Computed values

When NaMg$_5$O$_5$F (P4/mmm, tetragonal) is calculated with r2SCAN meta-GGA, the volume is 9.7 Å³/atom.